tetragonal ordered Hf0.5Ti0.5Zn [#123] by PBEsol+SOC (remark: doubtful: it includes the strain energy of another functional's geometry) → mixing enthalpy with respect to P4/mmm TiZn and P4/mmm HfZn 23.21 meV atom⁻¹